At the PBEsol ΔSCF on r2SCAN+rVV10 geometries level, a surface Al atom (bonded to 5 O, and to Cl of the adsorbate; 2.0 Å below the adsorbate-free surface's top heavy atom) beside the adsorbed product of the step O-H* + HfCl4 → O-HfCl3* + HCl on a-Al2O3 functionalized with OH at 7.2 groups/nm² (coverage 0.90 per nm²) (remark: its lab check passed, but had no case like this; one small patch, and a learned potential made the glass; the surface is metastable, as it has a lower form; its calibration, in a metal, may not carry over; the product may have lower forms) shows a core-level Al 2p3/2 binding energy (from the vacuum level of the adsorbate-free surface, calibrated to one measured line) of 79.38 eV.